## tetragonal TcCu8Bi7O8Se8 (P4mm, No. 99)
DFT-r2SCAN results
remark: the magnetic order is undecided
max. atomic moment: 2.15 μB
magnetic polarization J: 0.08 T

## Gd2O2(SO4) (C2/c)
DFT-r2SCAN results
max. atomic moment: 6.86 μB
magnetic polarization J: 0.00 T
energy by which FM order is favored over the best competing order: -5 meV per magnetic atom

## orthorhombic Au3Pt5NiMg (Pmm2, No. 25)
DFT-r2SCAN results
remark: the magnetic order is undecided
max. atomic moment: 1.13 μB
magnetic polarization J: 0.00 T
unsigned degree of spin polarisation at EF: 0.00 %
energy by which FM order is favored over the best competing order: -2 meV per magnetic atom

## tetragonal OsHoSr2O6 (I4/m, No. 87)
DFT-r2SCAN results
remark: 4f moments left out
max. atomic moment: 1.37 μB
magnetic polarization J: 0.00 T
energy by which FM order is favored over the best competing order: -59 meV per magnetic atom

## rhombohedral Ir8Ag8O27 (R3m, No. 160)
DFT-r2SCAN results
remark: the magnetic order is undecided
max. atomic moment: 0.15 μB
magnetic polarization J: 0.03 T
unsigned degree of spin polarisation at EF: 23 %
energy by which FM order is favored over the best competing order: 0.0 meV per magnetic atom

## trigonal MnCdTeO6 (P312, No. 149)
r2SCAN+U results
remark: the magnetic order is undecided
max. atomic moment: 2.62 μB
magnetic polarization J: 0.33 T
energy by which FM order is favored over the best competing order: 0.0 meV per magnetic atom

## tetragonal BiW3V2 (I4/mmm, No. 139)
DFT-r2SCAN results
max. atomic moment: 1.30 μB
magnetic polarization J: 0.14 T
unsigned degree of spin polarisation at EF: 16 %
energy by which FM order is favored over the best competing order: 9 meV per magnetic atom

## hexagonal ZrSc3N (P6_3/mmc, No. 194)
DFT-r2SCAN results
max. atomic moment: 0.31 μB
magnetic polarization J: 0.00 T
unsigned degree of spin polarisation at EF: 0.00 %
energy by which FM order is favored over the best competing order: -7 meV per magnetic atom

## rhombohedral GaFe3Mn4La6SrO24 (R3, No. 146)
DFT-HSE06 results
max. atomic moment: 3.90 μB
magnetic polarization J: 0.00 T

## orthorhombic Fe2MnB (Pnma, No. 62)
DFT-r2SCAN results
max. atomic moment: 3.05 μB
magnetic polarization J: 2.20 T
unsigned degree of spin polarisation at EF: 27 %
energy by which FM order is favored over the best competing order: 121 meV per magnetic atom

## alpha-Fe2O3
r2SCAN+U results
max. atomic moment: 3.89 μB
magnetic polarization J: 0.00 T
energy by which FM order is favored over the best competing order: -254 meV per magnetic atom
lab value: ordered moment 4.9 μB (α, for Fe), saturation magnetisation 0.00314 T (α (hematite, corundum type), weak moment of canted antiferromagnet)

## Sr4TiGeV2O12 (P4/mmm)
r2SCAN+U results
max. atomic moment: 0.77 μB
magnetic polarization J: 0.00 T
energy by which FM order is favored over the best competing order: -14 meV per magnetic atom